Calculated properties

HISS run on trigonal Ta2W3V4 intermetallic (P-3m1) finished: calculated energy gap = 0.00 eV
r²SCANh run on Ca3ZnO4 (Pm) finished: calculated energy gap = 3.25 eV
B1WC run on rhombohedral RbYTe2 (rubidium yttrium telluride) (R3m), keeping the CsYTe2 lattice finished: calculated energy gap = 2.27 eV
PBEsol+DMFT run on trigonal NiAuPb2 intermetallic (P-3m1), -2.4% (10-10) biaxial strain finished: calculated energy gap = 0.00 eV
DD-r²SCANH run on trigonal SrBiAsO6 (P312) finished: calculated energy gap = 4.34 eV
DFT (PBEsol) run on trigonal Zr3Hf2AlC2 (zirconium hafnium aluminum carbide) (P3m1), keeping the Zr3Ta2AlC2 lattice finished: calculated energy gap = 0.00 eV
DFT (PBEsol) run on monoclinic In2GaAlSbAs2P (Cm) finished: calculated energy gap = 0.00 eV
r²SCAN0 run on La2Zn2AsSbO2 (P4mm) finished: calculated energy gap = 1.71 eV
HSE06 hybrid DFT run on CsCl-type CoGa, at p = 3 GPa finished: calculated energy gap = 0.00 eV
GW (G0W0 from r²SCAN) run on MoSTe (R3m), +1% biaxial strain in the (0001) plane finished: calculated energy gap = 0.78 eV
r2SCAN meta-GGA run on monoclinic InB3N4 (Cm) finished: calculated energy gap = 0.94 eV
r2SCAN meta-GGA run on orthorhombic Ni2Te (nickel telluride) (Cmcm) finished: calculated energy gap = 0.00 eV
DD-r²SCANH run on trigonal CdHgZn6S8 (cadmium mercury zinc sulfide) (P3m1) finished: calculated energy gap = 2.27 eV
MS-B86bl run on orthorhombic Mg2ZnS2Te (Cmc2_1) finished: calculated energy gap = 2.95 eV
DFT (PBEsol) run on TiIrCoAl (F-43m), at 8 GPa finished: calculated energy gap = 0.00 eV
HSE12s run on tetragonal Y2BiO2 (yttrium bismuth oxide) (I4/mmm) finished: calculated energy gap = 0.00 eV [experiment: band gap = 0 eV (a metal, no gap)]